DFT results

compound & space group & case & theory & remark & result \\
\hline
InAl$_{4}$As$_{4}$Sb & R3m, rhombohedral & same cell size and shape as InAl$_{4}$P$_{4}$Sb & HSE & - & calculated band gap 1.18 eV \\
AuAlS$_{2}$ & P6$_{3}$/mmc, hexagonal & - & GGA-PBEsol & without LO-TO splitting & highest zone-center phonon frequency 502 cm-1 \\
W2Mo4RuAg & Pmmm & - & r²SCAN & - & density of states within about 0.2 eV of the Fermi level 1.030 states/eV per atom \\
Ba$_{3}$Sn$_{2}$O$_{7}$ & Cmmm, orthorhombic & - & r²SCAN & - & volume 15.7 Å³/atom \\
In$_{3}$NP$_{2}$ & Imm2, orthorhombic & - & r²SCAN & - & shear modulus (Hill average) 38.74 GPa; Young's modulus (Hill average) 100.7 GPa; Poisson's ratio (Hill average) 0.300; Vickers hardness (empirical estimate) 5.849 GPa; longitudinal speed of sound in a polycrystal 5.048 km/s; transverse speed of sound in a polycrystal 2.700 km/s \\
Ga$_{3}$Al$_{2}$P$_{5}$ & Imm2, orthorhombic & - & PET-OMat-S (machine-learned potential) & - & volume 20.9 Å³/atom \\
CuHg$_{2}$AlSe$_{4}$ & I$\bar{4}$2m, tetragonal & - & MACE-MPA-0 (machine-learned potential) & - & formation energy -0.41 eV/atom \\
Ta3NbCo4Ge4 & P-43m & +1% uniaxial strain along [110] & HSE & - & calculated smallest direct gap 1.957 eV; energy relative to the unstrained cell 1.396 meV/atom; uniaxial stress, positive in tension 2.985 GPa \\
Ta$_{5}$VC$_{3}$ & P3m1, trigonal & - & MACE-MPA-0 (machine-learned potential) & - & volume 13.4 Å³/atom \\
BaHOI & P6$_{3}$mc, hexagonal & - & HISS+SOC & - & calculated smallest direct gap 4.993 eV \\
HgZnCd2SSe3 & Cm & - & SevenNet-0 (machine-learned potential) & - & shear modulus (Hill average) 14.00 GPa; Young's modulus (Hill average) 38.24 GPa; highest zone-centre vibration of the computed cell 255.8 cm⁻¹; energy of mixing from HgZn3SSe3 and HgCd3SSe3 in the Cm structure 2.008 meV/atom; Poisson's ratio (Hill average) 0.366; longitudinal speed of sound in a polycrystal 3.397 km/s \\
Co4PtAl5 & P4/mmm & +3.38% shear strain between [110] and [001] & HSE & without LO-TO splitting & highest zone-center phonon frequency 445 cm-1 \\